When AlNO4 [P3_221] is calculated with PBEsol, the ε_s is 7.9.
When Mg4TiN4 [P-43m] is calculated with PBE, the ε_s is 15.5.